Simulation summary

Compound & Space group & Case & Theory & Remark & Aluminum-27 nuclear quadrupole coupling eQV_zz/h [MHz] & net unpaired spin inside the atomic Voronoi polyhedron [electrons] \\
\hline
wurtzite aluminium nitride & P6$_3$mc & Hf–Zr defect pair (Hf$_\text{Al}$–Zr$_\text{Al}$), charge 0, spin 1, about Cs symmetry, nucleus: Al with 4 N at 1.87 to 1.92 Å, 4.67 Å from the atom with the most spin & PBEsol on HSE06 geometries & the ground state is unsure & -4.37 & 0.011 \\